First-principles data

When near-interface Si dangling bond (N3 backbonds) + NH2, Si3N4 on polar GaN (5.1 Å inside the a-Si3N4 layer, measured from interface 2 with the N-face (000-1) of GaN) is calculated with HISS (remark: one site in one model; the site was built around H, so may be tight; a lower structure may be missing; not checked against measurements), the binding energy (positive if bound) relative to a free NH2 radical, charge 0 before and after is 4.38 eV, the binding energy relative to the gas-phase NH2 radical (positive when bound), Fermi energy at the VBM of GaN is 2.46 eV, the passivation energy relative to a free NH2 radical (positive for binding), mid-gap Fermi level in GaN is 4.38 eV and the binding energy (positive if bound) relative to a free NH2 radical, Fermi level at the CBM of GaN is 3.80 eV.

We ran HISS on a Si dangling bond (backed by one Ge, one O and one Si) with added NH2 near the interface of HfO2/SiO2 on Si0.5Ge0.5(001) strained to Si (Si0.5Ge0.5 side, 0.6 Å from interface 1, i.e. the upper (001) face of Si0.5Ge0.5 meeting SiO2) (remark: one site in one model; the site was built around H, so may be tight; a lower structure may be missing; not checked against measurements) and found that its binding energy (positive if bound) relative to a free NH2 radical, charge 0 before and after is 3.99 eV, its binding energy relative to the gas-phase NH2 radical (positive when bound), Fermi energy at the VBM of Si0.5Ge0.5 is 3.93 eV, its passivation energy relative to a free NH2 radical (positive for binding), mid-gap Fermi level in Si0.5Ge0.5 is 3.99 eV and its binding energy (positive if bound) relative to a free NH2 radical, Fermi level at the CBM of Si0.5Ge0.5 is 3.99 eV.

We ran DFT-HSE06 on a Si dangling bond (backed by three O) with added NH2 near the interface of SiO2 on Si(110) (4.3 Å from interface 2 on the amorphous SiO2 side) (remark: one site in one model; the site was built around H, so may be tight; a lower structure may be missing; not checked against measurements) and found that its binding energy (positive if bound) relative to a free NH2 radical, charge 0 before and after is 4.92 eV, its binding energy (bound if positive) w.r.t. the free NH2 radical, p-type limit with E_F at the VBM of Si is 4.08 eV, its E_bind (gas-phase NH2 radical reference, >0 = bound), E_F at midgap of Si is 4.64 eV and its NH2 binding energy vs. the free radical, positive when bound, E_F at the Si CBM is 4.92 eV.